According to r2SCAN+rVV10, a surface Ru atom (bonded to O and 9 Ru, and to N of the adsorbate; 1.0 Å below the adsorbate-free surface's top heavy atom) beside intact adsorbed SiH2(NEt2)2 on (0001) face of ruthenium with 25% of its hcp hollows filled by oxygen in a 2×2 superstructure (coverage 0.57 per nm²) (remark: partly dissociated, with a bond stretched by over 18%; at best metastable, as a reacted form is lower; a bond of the surface opens) has a bond length Ru-O of 2.02 Å, a shortest bond length Ru-Ru of 2.68 Å, a longest bond length Ru-Ru of 2.86 Å and a bond length Ru-N (to the adsorbate) of 2.42 Å.